Simulation summary

formula; case; theory; remark; result
SiH* → H* + Si* on Ru(0001); -; RPBE//rev-vdW-DF2; not checked against measurements; reaction energy relative to isolated adsorbed species, without coadsorbate interactions -0.11 eV
pristine Mo(110); "reaction Ru(EtCp)2 → C14H17Ru* + H* (by C-H scission; Ru(EtCp)2 = bis(ethylcyclopentadienyl)ruthenium) at a full inhibitor layer of (dimethylamino)trimethylsilane (bound by SiMe3(NMe2) → SiC5H14N* + ½ H2; 2.0 per nm²), less one molecule per cell,, 1.54 nm² periodic slab model"; rev-vdW-DF2//r2SCAN+rVV10; not checked against measurements; E(adsorbed products) − E(separated reactants) -2.43 eV